Calculated properties

Calculations on Mo₂W₄Nb (100) (space group Fmm2) (thickness t = 7.9 Å) with HISS yield a theoretical band-gap energy of 0.00 eV. With r²SCAN+D3(BJ)-ATM, we obtain for Ta₂Zr₄C₅ (010) (space group C2/m) (thickness t = 9.7 Å) a surface energy γ of 4.19 J/m2. Calculations on manganese aluminum (space group P4/mmm) with PBEsol+SOC yield a mean density of states in a window of roughly ±0.2 eV centred on EF of 0.542 states/eV per atom, a largest on-site spin moment of 2.260 μ_B and a maximum absolute local orbital moment of 0.029 μ_B. Experiment gives MnAl (τ, P4/mmm) an ordered moment of 1.94 μB (for Mn). With DFT-r2SCAN, we obtain for In₄ScY₃ (110) (space group P4/mmm) (thickness t = 7.7 Å) an average distance from each atom to its closest neighbor of 3.175 Å, a film thickness measured between the outermost atomic centers of 5.551 Å and a smallest interatomic separation of 3.018 Å.